First-principles data

full-Heusler LuPd2Pb
functional: LAK
volume: 20.8 Å³ per atom